{"formula": "zinc-blende LaN", "xc": "r2SCAN", "valence-band separation Ev1 − Ev2 [eV]": 0.00}
{"formula": "KC4O2F2", "sg": "P2/c", "xc": "r2SCAN", "valence-band separation Ev1 − Ev2 [eV]": 0.00}
{"formula": "Na4 P2 Se6", "sg": "C2/m", "xc": "r2SCAN+rVV10", "valence-band separation Ev1 − Ev2 [eV]": 0.24}
{"formula": "MgO", "sg": "P63mc", "xc": "r2SCAN", "valence-band separation Ev1 − Ev2 [eV]": 0.03}
{"formula": "Be2 Cl6 K1 Li1", "sg": "R-3", "xc": "r2SCAN+rVV10", "valence-band separation Ev1 − Ev2 [eV]": 0.00}
{"formula": "Ba1 Ge1 O9 Si3", "sg": "P-6c2", "xc": "r2SCAN", "valence-band separation Ev1 − Ev2 [eV]": 0.12}
{"formula": "K2 Li1 Na1 S2", "sg": "Ibam", "xc": "r2SCAN", "valence-band separation Ev1 − Ev2 [eV]": 0.00}
{"formula": "Au1 S2 Se1 Sn1 Y1", "sg": "Cmcm", "xc": "r2SCAN+rVV10", "valence-band separation Ev1 − Ev2 [eV]": 0.43}